Calculated properties

Crystal & System & Method & Remark & ¹¹⁵In nuclear quadrupole coupling constant (C_Q) [MHz] & EFG asymmetry parameter η \\
\hline
InGaZnO$_{4}$ in a low-density amorphous state at 4.75 g/cm³ & In atom (bonded to 4 O; 2.91 Å from the defect) at interstitial H (charge -1; as a hydroxyl; nearest metals Zn at 2.4 Å, In at 2.6 Å, In at 2.6 Å, In at 2.9 Å and Zn at 3.2 Å) & DFT (r2SCAN) & such values missed their lab check, which had only other elements; a learned potential made the glass; it may ionize in a larger cell; metals trap two of the electrons, and in HSE06 such forms are almost never as stable as charge +1; the sign means little, as η is near 1 & 191 & 0.92 \\